formula  space group  method  bulk modulus [GPa]
C2SiTi  R3m, rhombohedral  MACE-MPA-0 (machine-learned potential)  158
In2N3Y  P-3m1, trigonal  DFT-PBE  156